Calculated properties

formula	symmetry	case	expt.	functional	remark	result
Pt3Fe2Co	Pmm2, #25	-	-	WC	doubtful: it includes the strain energy of another functional's geometry	formation enthalpy -0.1 eV/atom
Pb7Se5Te2	R3m, #160	-	-	r2SCAN	-	V/N 40 A^3/atom
chalcopyrite zinc silicon diphosphide	I-42d, #122	(001) biaxial strain, ε = +0.8%	unstrained ZnSiP2 (I-42d): hole mass 0.4 m_e (300 K, Hall effect)	TASK	-	hole eff. mass (directional harmonic avg.) 0.303 m_e
In2SnC	P63/mmc, #194	-	-	PBEsol	-	compression modulus 76 GPa
AsSbSeTe2	-	ultrathin sheet	-	PBEsol+D3(BJ)	-	computed band-gap energy 0.6 eV
Ta7V	Pmmm	+1.6% biaxial strain in the (100) plane	-	mBEEF	-	density of states N(E) averaged over approximately EF ± 0.2 eV 1.430 states/eV per atom
CdHg4S5	I-4	-	-	vdW-DF2	-	V/N 29 A^3/atom
Fe4Ti3Si	Im-3m, #229	-	-	MACE-MPA-0 (machine-learned potential)	-	lowest optical-branch frequency at the BZ center (negative for an imaginary mode) 194.8 cm^-1
Na2YSbO4	P2/m	-	-	PBEsol	without LO-TO splitting	highest optical phonon frequency at Γ 475 cm^-1
MoCu3S4	P-42m, #111	-	-	r2SCAN	-	theoretical density 4.550 g/cc; mean NN distance 2.296 Å
Mo3WO12	Cm, #8	(001) biaxial strain, ε = +1%	-	SOGGA11	doubtful	CBM effective mass 1.08 m_e
zinc-blende cadmium monosulfide	F-43m, #216	+0.75% [110]/[001] shear strain	-	Stillinger-Weber (force field)	-	ΔE vs. the undeformed cell 0.203 meV/atom; tangential stress 0.349 GPa
Ti2TaC	P63/mmc	-	-	HSE06	doubtful: the cell is unstable against strain in DFT	compression modulus 184 GPa
BaCe4Y4	I4/mmm, #139	-	-	SevenNet-0 (machine-learned potential)	doubtful: it relaxed to a cell whose proportions differ from the given one's by over 8%	formation enthalpy 0.1 eV/atom
Bi2OS2	P4/nmm	-	-	CHGNet 0.3.0+D3(BJ) (machine-learned potential)	-	V/N 21 A^3/atom
Pd5Ag2Te	I4mm	-1.2% uniaxial strain along [001]	-	LDA	-	density of states N(E) averaged over approximately EF ± 0.2 eV 0.475 states/eV per atom
Ba2RuPbS6	P4/mmm	at 3 GPa	-	r2SCAN	-	density of states N(E) averaged over approximately EF ± 0.2 eV 0.361 states/eV per atom; largest local spin magnetic moment μ_spin 1.976 Bohr magnetons
ZrTaAg8	C2/m, #12	-	-	PBEsol	-	Debye temperature from elastic wave velocities 251.4 K
CoFe2Zn	P4mm, #99	-	-	PBEsol	-	lowest optical-branch frequency at the BZ center (negative for an imaginary mode) 179.5 cm^-1
Pt2Cu7	P-31m, #162	-	-	r2SCAN	-	formation enthalpy -0.1 eV/atom
Cs2Li4MoO6	P-3m1, #164	-	-	HSE06	-	computed direct band gap 3.818 eV
Ca3Lu3As2PS3	Cm, #8	-	-	PET-MAD-S 1.6 (machine-learned potential)	-	lowest optical-branch frequency at the BZ center (negative for an imaginary mode) 89.38 cm^-1
Al5C3N	P63mc	-	-	r2SCAN	-	formation enthalpy -0.5 eV/atom
C6Br4O6Ru2	C2/m, #12	+2.4% [100]/[010] shear strain	-	r2SCAN0+SOC	-	computed band-gap energy 4.5 eV